Calculated properties

| Crystal | Symmetry | Method | Shear modulus of elasticity [GPa] | Young's modulus [GPa] | Poisson's ratio | Theoretical density [g/cm³] | Hydrostatic bulk modulus [GPa] | Ranganathan–Ostoja-Starzewski anisotropy index | measured |
|---|---|---|---|---|---|---|---|---|---|
| KH2PO4 | P-1 | r²SCAN | 15.0 | 38.2 | 0.28 | 2.33 | 27.0 | 0.74 | KH2PO4 (I-42d): Poisson's ratio = 0.23 (single crystal), density = 2.34 g/cm³ (single crystal, at 273 or 293 K); KH2PO4 (tetragonal, I-42d): bulk modulus = 27 GPa (298 K, Reuss value from single-crystal elastic constants) |
| RhCu2Au | P4/mmm | r²SCAN | 40.0 | 112 | 0.40 | 13.1 | 180 | 16 | - |